perovskite-phase CaTiO₃ with 1 indium and 1 niobium co-substituted for titanium in every 8 formula units, lowest arrangement found, stress-free, space group P1 / r2SCAN+rVV10 (remark: not checked against measurements) / fractional contribution of oxygen to the valence band edge: 0.87 / fractional contribution of indium to the valence band edge: 0.08 / Ti contribution to the conduction band minimum: 0.76 / Nb contribution to the conduction band minimum: 0.18 / O contribution to the conduction band minimum: 0.05
SrTiO₃/SrHfO₃ superlattice (perovskite structure, (110) orientation), 1 and 3 cation planes in turn, stress-free, space group P21 / r2SCAN+rVV10 (remark: not checked against measurements) / fractional contribution of oxygen to the valence band edge: 0.95 / Ti contribution to the conduction band minimum: 0.74 / Hf contribution to the conduction band minimum: 0.16 / O contribution to the conduction band minimum: 0.06
BaTiO₃ (perovskite, 8 f.u. cell, 4 Na in place of Ba, 4 Ta in place of Ti), one quasi-random cell, stress-free, space group Cc / r2SCAN+rVV10 (remark: not checked against measurements) / fractional contribution of oxygen to the valence band edge: 0.99 / Ta contribution to the conduction band minimum: 0.55 / Ti contribution to the conduction band minimum: 0.40
perovskite BaTiO3 with 1 Zn for Ti and 1 O vacancy in 8 formula units, lowest arrangement found, stress-free, space group Cm / r2SCAN+rVV10 (remark: not checked against measurements) / fractional contribution of oxygen to the valence band edge: 0.79 / fractional contribution of zinc to the valence band edge: 0.15 / fractional contribution of titanium to the valence band edge: 0.06 / Ti contribution to the conduction band minimum: 0.92 / O contribution to the conduction band minimum: 0.07